Calculated properties

Task: estimate the r2SCAN+rVV10 result for the etch step (*NH)(*O)2SiF + HCl(g) → (*NH)(*O)SiClF + *OH (HCl breaking the Si-O back bond; NH in place of one of the site's O neighbours) on α-cristobalite SiO2(101) at a single-silanol coverage of 4.9 groups/nm² (1.63 nm² cell).
Answer: HOMO level of the slab before the etch step (E_vac = 0) -7.45 eV, pre-reaction lowest unoccupied energy level of the slab with respect to vacuum -1.46 eV and change in outward dipole moment per cell from the initial surface to the transition state -0.31 e Å

Q: What does r2SCAN+rVV10 give for the reaction N-H* + Si2H6 → N-SiH2(SiH3)* + H2 (first ligand exchange) on NH2/NH-terminated β-Si3N4(0001) (6.0 and 6.0 nm⁻², respectively) (1.50 nm² cell)?
A: The E_HOMO (slab, vs. vacuum, before reaction) is -4.24 eV, the lowest unoccupied energy level of the starting slab with respect to vacuum is -0.54 eV, the change in outward dipole moment per cell from the initial surface to the transition state is -0.73 e Å and the Hirshfeld partial charge of the reacting N at the TS is -0.23 e.